{"formula": "La5Ge3N", "sg": "I4/mcm", "xc": "r²SCAN", "nearest neighbours (La–N) [Å]": 2.35, "nearest neighbours (La–Ge) [Å]": 3.18}
{"formula": "CoSn", "sg": "Pnma", "xc": "r²SCAN", "gap slope with pressure [meV/GPa]": -19.4, "theoretical gap slope with log volume [eV]": 1.79, "theoretical least direct gap slope with log volume [eV]": 1.67, "log moment slope with log volume": 1.72, "hydrostatic bulk modulus [GPa]": 92.4}
{"formula": "beta-uranium(V,VI) oxide", "xc": "r2SCAN+U", "mean Bader basin volume (U) [Å³]": 15.1, "mean Bader basin volume (O) [Å³]": 15.6}
{"formula": "KC6O3NH2Cl2", "sg": "P-1, no. 2", "xc": "r2SCAN+rVV10", "electrons per atom (filled shells, N 2p)": 1.9, "band centre from the valence band top (filled shells, N 2p) [eV]": -8.61, "electrons per atom (filled shells, H 1s)": 0.6, "band centre from the valence band top (filled shells, H 1s) [eV]": -6.46, "electrons per atom (filled shells, Cl 3p)": 5.0, "band centre from the valence band top (filled shells, Cl 3p) [eV]": -3.77}
{"formula": "V4Zn", "sg": "I4/mmm, no. 139", "xc": "r²SCAN", "reflectance (450 nm) [%]": 49, "reflectance (550 nm) [%]": 55, "reflectance (633 nm) [%]": 56, "reflectance (650 nm) [%]": 58}
{"formula": "FrRhF4", "sg": "C2/c, no. 15", "xc": "r2SCAN shifted to the HSE06 gap", "refractive index at long wavelengths": 1.81, "electronic permittivity": 3.27, "refractive index at 589 nm": 1.89, "birefringence at long wavelengths": 0.147, "birefringence at 589 nm": 0.240, "onset of direct absorption at 1 per μm [eV]": 2.65}
{"formula": "Sc6GeSi2Se3", "sg": "C2/m, no. 12", "xc": "r²SCAN", "colour CIELAB (L*)": 70, "colour CIELAB (a*)": 2, "colour CIELAB (b*)": 3, "colour CIELAB (C*)": 4}
{"formula": "LaH2Br", "sg": "R-3m, no. 166", "xc": "r2SCAN+rVV10", "electron density of states mass [m_e]": 6.1, "effective density of conduction states at 300 K [per cm³]": 3.7e+20, "distance to the next conduction band [eV]": 0.78, "hole mass [m_e]": 0.59, "hole density of states mass [m_e]": 1.3, "effective density of valence states at 300 K [per cm³]": 3.8e+19}